DFT results

Formula  Space group  System  Method  Remark  Result
the Σ77 (8-23)[11-2] symmetric tilt grain boundary in diamond-cubic Si  -  -  DFT (PBEsol)  from thin grains and few k-points, so it can be tenths of an eV off  E<sub>HOMO</sub> − E<sub>VBM</sub>,bulk -0.14 eV; lowest empty level relative to the bulk CBM 0.29 eV
α-quartz silica  -  substitutional carbon on the silicon site complexed with substitutional tin on the silicon site, charge 0, C1 symmetry, local vibrational mode: the 4th highest of 5, in a phonon gap  r2SCAN meta-GGA  the structure may be metastable in r2SCAN  modal KE fraction (nearby Si, 3rd highest value of 3) 0.04; kinetic energy distribution (KED) fraction for the 3rd most contributing of 3 O atoms located 1.39 Å from the defect C 0.03
molybdenum disilicide  I4/mmm  substrate-free layer, 1.81 nm thick, parallel to the (110) plane, 8 monolayers  RPBE on rescaled r2SCAN geometries  not checked against measurements  energy ΔE above the bulk crystalline phase (T = 0 K) 0.190 eV/atom; excess energy normalized by the nominal surface area at 0 K 2.02 J m⁻²
SiF<sub>2</sub>N(CH<sub>3</sub>)<sub>2</sub>* → SiFN(CH<sub>3</sub>)<sub>2</sub>* + F* on the Si-terminated tetragonal WSi<sub>2</sub>(112) surface  -  -  harmonic transition-state theory on r2SCAN+rVV10//rev-vdW-DF2  the same calculation in rev-vdW-DF2 missed its lab check on barriers  log10(k<sub>f</sub>/s⁻¹) at 200 °C 4.8; log10(k<sub>f</sub>/s⁻¹) at 300 °C 6.2; log10(k<sub>f</sub>/s⁻¹) at 400 °C 7.2
initially bare Ru(0001), after adsorbing 23.8 F per nm²  -  reaction F(g) → F(surface), 0.76 nm² cell  rev-vdW-DF2//r2SCAN+rVV10  r2SCAN+rVV10 missed its lab check; a rebuilt layer, which a real surface needn't reach  ΔE<sub>r</sub> averaged over coverage from 0 to this value -3.63 eV
gaseous CrBr4  -  name: chromium tetrabromide  ωB97M-V//ωB97X-D3(BJ)  not checked against measurements; unsure, as CCSD(T) disagrees  vertical electron affinity 3.75 eV; adiabatic electron affinity 4.38 eV
Ge(SiH<sub>3</sub>)F<sub>2</sub>–SiH<sub>3</sub> + H2O (aqueous Ge–Si cleavage, SiGe cluster model)  -  in neat water with 3 additional explicit waters, direct route without adduct formation  ωB97M-V/SMD//B3LYP-D4  this method missed its lab check; ωB97M-V's barriers for Ge and SiGe are far above those from measured etch rates  Gibbs energy of activation at 25 °C taken as the largest increase from the reactants or any preceding minimum 161.0 kJ/mol; per-bond log10 TST rate (rate in s⁻¹) in water alone at T = 25 °C -15.4
SiGe  F-43m  Si PKA, 4-fold coordinated by Ge, 144 atoms in the cell, 0 K, knock-on direction ≈3° from [100] and 53° from an outward bond vector, Ge atom 4.2 Å ahead and 1.8 Å off that line  r2SCAN molecular dynamics  -  highest kinetic energy reached by any atom except the primary knock-on atom after a recoil of 6.91 eV 0.9 eV; highest kinetic energy reached by any atom except the primary knock-on atom after a recoil of 9.95 eV 1.5 eV; highest kinetic energy reached by any atom except the primary knock-on atom after a recoil of 11.9 eV 1.8 eV; highest kinetic energy reached by any atom except the primary knock-on atom after a recoil of 14.3 eV 1.8 eV; highest kinetic energy reached by any atom except the primary knock-on atom after a recoil of 17.2 eV 2.8 eV; highest kinetic energy reached by any atom except the primary knock-on atom after a recoil of 18.8 eV 4.1 eV
reactant complex of the gas-phase reaction Ru(EtCp)(dmpd) + Si(OH)(NH2)3 → Ru(OSi(NH2)3)(EtCp) + Hdmpd  -  singlet; second reactant: a molecular model of a silanol on nitride; surface modeled: silicon nitride; Hdmpd: 2,4-dimethyl-1,3-pentadiene, dmpd: 2,4-dimethylpentadienyl  ωB97X-D3(BJ)  -  ΔS(298 K, 1 bar) relative to separated reactants -189.6 J/(mol K); Hirshfeld partial charge summed over the first reactant's atoms 0.05 e
CH<sub>3</sub>CHOH/Cu(111) adsorption system  -  -  r2SCAN+rVV10//rev-vdW-DF2  the same calculation in rev-vdW-DF2 missed its lab check  formation energy w.r.t. CH<sub>4</sub>(g) + H<sub>2</sub>O(g) + H<sub>2</sub>(g) 2.32 eV
the transition state of the gas-phase protolysis MoOF4 + CH3OH → MoO(CH3O)F3 + HF  -  singlet path  ωB97X-D3(BJ)  -  H-F distance (forming bond) 1.18 angstrom; MBO of the forming H–F bond 0.45
YSi  Cmcm  interstitial Si  r2SCAN meta-GGA  not checked against measurements  effective defect formation energy in the stoichiometric compound at 300 °C 3.18 eV